Simulation summary

HfRb$_{2}$Te$_{3}$ (Cmc2$_{1}$) by DFT-PBE => atomic volume 43.9 Å^3/atom
Ti$_{2}$GaNaO$_{6}$ (Pm), spin-paired calculation by DFT-r2SCAN => atomic volume 12.8 Å^3/atom
Ba$_{4}$LiSbSe$_{3}$ (P6$_{3}$/mmc) by DFT-r2SCAN => atomic volume 35.2 Å^3/atom
CeCoAl6 (P4/mmm) by DFT-r2SCAN => atomic volume 18.1 Å^3/atom
GaNaGeAs$_{2}$ (P6$_{3}$mc) by DFT-r2SCAN => atomic volume 23.1 Å^3/atom
Co$_{2}$Ge (Pnma) by DFT-r2SCAN => atomic volume 11.3 Å^3/atom
VBa$_{2}$SeS$_{4}$ (C2/m) by r2SCAN+rVV10 => atomic volume 27.4 Å^3/atom
HgCa$_{4}$Sr$_{2}$Ba (P4/mmm) by DFT-r2SCAN => atomic volume 44.2 Å^3/atom